At the r²SCAN+U with independent particles and HSE06's gap, at long wavelengths level, magnesium nickel oxide (MgNi₄O₈) (space group R3̄m) (gap: HSE06, wavelength: 589, thickness: 500) shows a long-wavelength refractive index (IPA) of 2.567 and an IPA birefringence Δn(0) in the static limit of 0.438. According to r²SCAN with independent particles and r²SCANh's gap, at long wavelengths, lithium magnesium silicide (Li₂Mg₃Si₂) (space group R3m) (gap: own, wavelength: 589, thickness: 500) has a long-wavelength refractive index (IPA) of 3.627 and an IPA birefringence Δn(0) in the static limit of 0.057. According to r²SCAN with independent particles and HSE06's gap, at long wavelengths, K2HgSnTe4 (space group I-42m) (gap: HSE06, wavelength: 589, thickness: 500) has a long-wavelength refractive index (IPA) of 2.808 and an IPA birefringence Δn(0) in the static limit of 0.392. At the r²SCAN+U with independent particles and r²SCAN+U's gap, at long wavelengths level, gallium vanadium oxide (Ga₄V₂O₉) (space group C2/m) (gap: own, wavelength: 589, thickness: 30) shows a long-wavelength refractive index (IPA) of 2.05 and an IPA birefringence Δn(0) in the static limit of 0.068. At the r²SCAN+U with independent particles and HSE06's gap, at long wavelengths level, copper manganese oxide (CuMnO₂) (space group C2/m) (gap: HSE06, wavelength: 589, thickness: 100) shows a long-wavelength refractive index (IPA) of 2.40 and an IPA birefringence Δn(0) in the static limit of 0.419. At the r²SCAN with independent particles and HSE06's gap, at long wavelengths level, Nd3Cu3Sb4 (space group I-43d) (gap: HSE06, wavelength: 589, thickness: 500) shows a long-wavelength refractive index (IPA) of 4.683 and an IPA birefringence Δn(0) in the static limit of 0.000. At the r²SCAN with independent particles and HSE06's gap, at long wavelengths level, lanthanum bismuth oxide (La₃BiO₆) (space group R3̄) (gap: HSE06, wavelength: 589, thickness: 500) shows a long-wavelength refractive index (IPA) of 2.09 and an IPA birefringence Δn(0) in the static limit of 0.023. At the r²SCAN with independent particles and HSE06's gap, at long wavelengths level, calcium bismuth tantalum oxide (CaBiTaO₅) (space group P2₁) (gap: HSE06, wavelength: 589, thickness: 500) shows a long-wavelength refractive index (IPA) of 2.15 and an IPA birefringence Δn(0) in the static limit of 0.094. According to r²SCAN with independent particles and HSE06's gap, at long wavelengths, cadmium beryllium telluride (Cd₄BeTe₅) (space group I4̄) (gap: HSE06, wavelength: 589, thickness: 30) has a long-wavelength refractive index (IPA) of 2.68 and an IPA birefringence Δn(0) in the static limit of 0.013. According to r²SCAN+rVV10 with independent particles and HSE06's gap, at long wavelengths, chalcostibite copper antimony disulfide (gap: HSE06, wavelength: 589, thickness: 500) has a long-wavelength refractive index (IPA) of 3.348 and an IPA birefringence Δn(0) in the static limit of 0.137. At the r²SCAN+U with independent particles and HSE06's gap, at long wavelengths level, zinc manganese iron oxide (ZnMnFe₄O₈) (space group F4̄3m) (gap: HSE06, wavelength: 589, thickness: 500) shows a long-wavelength refractive index (IPA) of 2.24 and an IPA birefringence Δn(0) in the static limit of 0.000. According to r²SCAN with independent particles and HSE06's gap, at long wavelengths, Ag₂BeSiTe₄ (space group I4̄2m) (gap: HSE06, wavelength: 589, thickness: 500) has a long-wavelength refractive index (IPA) of 2.96 and an IPA birefringence Δn(0) in the static limit of 0.077.